Crystal  Case  Theory  Remark  Result
a 6-atom Ti cluster on monolayer MoSe2  lowest heaped or upright form  r2SCAN+rVV10  -  minimum Ti–Ti distance within the cluster 2.32 Å; nearest-neighbor distance to a surface Se atom 2.43 Å; Q_Bader of the cluster 2.96 e; net spin magnetization of the cluster by Hirshfeld partitioning 0.8 μB; E_adh, frozen free-cluster reference (positive = bound) 6.59 eV
a 6-atom Ti cluster on bare CoSi2(111), ending in a Si-Co-Si trilayer  lowest flat-lying form  r2SCAN+rVV10  the flat form may be barely stable, or a saddle; the flat form isn't level  minimum Ti–Ti distance within the cluster 2.73 Å; nearest-neighbor distance to a surface Co atom 2.33 Å; Q_Bader of the cluster 5.36 e; net spin magnetization of the cluster by Hirshfeld partitioning 3.7 μB; E_adh, frozen free-cluster reference (positive = bound) 23.22 eV